{"compound": "cyclo-C(CH2CH3)(SiCl2)CHCHCHCH adsorbed on the Ni/Si-terminated NiSi(111) surface", "method": "rev-vdW-DF2", "shortest Si–Ni bond length between adsorbate and surface [Å]": 2.19, "shortest Cl–Si bond length between adsorbate and surface [Å]": 2.31, "shortest C–Si bond length between adsorbate and surface [Å]": 1.96, "longest carbon-carbon bond length in the adsorbate [Å]": 1.58, "intra-adsorbate C–Si bond length [Å]": 1.93, "max. Si-Cl bond length (adsorbate) [Å]": 2.38}
{"compound": "hydroxylated anatase TiO2(001) (4.7 terminal OH per nm²) with adsorbed HI", "system": "0.78 intact molecules per nm²", "method": "HSE06-D3//r2SCAN+rVV10", "remark": "not checked against measurements; the real surface's reconstruction is left out; at best metastable, as a reacted form is lower in r2SCAN+rVV10", "energy of adsorption, negative when adsorption is favorable [eV]": -0.45}
{"compound": "R3m InGaZnO4 with Si substituted for 6.25% of the Ga atoms (7.7×10²⁰ cm⁻³)", "system": "crystalline, separate Ga and Zn layers, periodic dopants (q = 0), undoped r2SCAN cell, w/o SOC", "method": "r²SCAN", "remark": "the same calculation in HSE06 missed its lab check", "optical band gap widening of the undoped host with the same number of electrons in the rigid-band model [eV]": 1.005, "optical mass for the same number of electrons added to the frozen bands of the undoped host [m0]": 0.391, "ħω_p (unscreened, undoped host in the RBA, equal electron density) [eV]": 1.64}
{"compound": "Cu_2/m-ZrO2(-111) (clean surface)", "system": "lowest-energy structure found, unreacted with the surface", "method": "GGA-PBEsol", "remark": "the same calculation in r2SCAN+rVV10 missed its lab check", "energy per atom to break the cluster up completely into isolated adatoms on the surface [eV]": 0.97, "reaction energy for cluster(N) → cluster(N−1) + isolated adatom, all adsorbed [eV]": 1.94, "formation energy per atom relative to the bulk metal [eV]": 1.66, "cohesive energy per atom of the adsorbed cluster, including its bonding to the surface, vs. free atoms (positive = bound) [eV]": 2.41}
{"compound": "gas-phase ion-pair formation e⁻ + Mo(cod)(CO) → Mo(cod)⁻ + CO⁺ + e⁻", "system": "cod: 1,5-cyclooctadiene", "method": "PBE0-D3(BJ)//ωB97X-D3(BJ)", "remark": "not checked against measurements; a ground state's spin is unsure", "thermodynamic threshold (T = 0 K) [eV]": 15.09}
{"compound": "amorphous In-Zn mixed oxide with a molar In-to-Zn ratio of 1:5", "system": "Zn atom (neighbours O at 1.91, 1.92 and 1.94 Å; nearest metal Zn at 2.99 Å; 2.37 Å from the defect) at an O vacancy (charge +2; the missing O was bonded to 4 Zn; nearest metals Zn at 2.0 Å, Zn at 2.4 Å, Zn at 2.4 Å, Zn at 2.5 Å and Zn at 3.2 Å)", "method": "r2SCAN ΔSCF", "remark": "not checked against measurements; a learned potential made the glass; includes a lasting rearrangement of the glass; without the cell's charged background, about 0.2 eV higher per unit of positive charge", "Zn 2p BE shift vs. mean Zn BE of the defect-free film [eV]": 0.84}
{"compound": "O-site N dopant in amorphous InGaZnO (In/Ga/Zn = 3/2/1)", "system": "site-averaged, Fermi level at the conduction band minimum (n-type limit), ½N2 and ½O2 references", "method": "r²SCAN", "remark": "a learned potential made the glass; not checked against measurements, and a related check on crystals missed", "charged-state formation energy (q = +1) [eV]": 5.40, "charged-state formation energy (q = -1) [eV]": 4.02}
{"compound": "wurtzite GaN", "space_group": "P63mc", "system": "Co on Ga's site, charge -1, 3 unpaired electrons, no free-carrier scattering, averaged over directions", "method": "PBEsol (partly with r2SCAN force constants) + T-matrix and Boltzmann transport", "remark": "the same calculation in r2SCAN missed its lab check on dopants that give free carriers; the defect's scattering is probably a little low; leaves out scattering by the defect's spin or reorientation", "lattice thermal conductivity at room temperature for a defect concentration of 1 × 10¹⁷ cm⁻³ [W m-1 K-1]": 224, "phonon thermal conductivity at room temperature and a defect density of 1 × 10¹⁸ cm⁻³ [W m-1 K-1]": 223, "κ_L at room temperature with 1 × 10¹⁹ defects/cm³ [W m-1 K-1]": 216, "lattice thermal conductivity at room temperature for a defect concentration of 1 × 10²⁰ cm⁻³ [W m-1 K-1]": 170, "k_L (300 K, defect conc. 1e21 cm⁻³) [W m-1 K-1]": 84.2}
{"compound": "hydrogenated amorphous silicon, with 10% H (modelled as H12Si108)", "system": "one NH3 molecule", "method": "transition-state theory on r2SCAN on r2SCAN+rVV10 geometries", "remark": "not checked against measurements; a learned potential made the glass; may hold only below about 10^-5 Pa; for the intact gas, which may also react with the glass; uncertain by an order of magnitude or more; a real film may be far more permeable; in some cells the gas only turns or shifts at the saddle, or the barrier is only a lower bound for its path, or a lower path may be missing, or the top is approximate, as no saddle converged, or what the saddle joins is unconfirmed, or another electronic state may be lower", "log10 of the permeability coefficient in mol/(m·s·Pa) at infinite dilution and 25 °C, median over 5 simulation cells": -65.4}
{"compound": "TaN", "space_group": "P-62m", "system": "neutral Ta vacancy", "method": "PBEsol on r2SCAN geometries", "remark": "not checked against measurements", "E_form vs. elemental bulk Ta [eV]": 2.95}
{"compound": "HF-treated amorphous HfO2 with 6.7 HF/nm² adsorbed on a surface that started with 6.7 OH/nm²", "system": "simulation cell with a 1.20 nm² cross-section parallel to the surface", "method": "r2SCAN+rVV10", "remark": "a rebuilt layer, which a real surface needn't reach; one patch of a glass that a learned potential made", "back-bond scission count per cell": 8}
{"compound": "S + Sn system (two neutral atoms in free space)", "system": "pair energy minus the sum of the isolated-atom energies, lowest state found", "method": "scalar-relativistic r2SCAN", "remark": "not checked against measurements", "pair interaction energy at an interatomic distance of 0.25 Å [eV]": 8461.9, "pair interaction energy at an interatomic distance of 0.3 Å [eV]": 5649.0, "pair interaction energy at an interatomic distance of 0.35 Å [eV]": 3888.3, "pair interaction energy at an interatomic distance of 0.4 Å [eV]": 2727.6, "pair interaction energy at an interatomic distance of 0.45 Å [eV]": 1971.9, "pair interaction energy at an interatomic distance of 0.5 Å [eV]": 1465.3}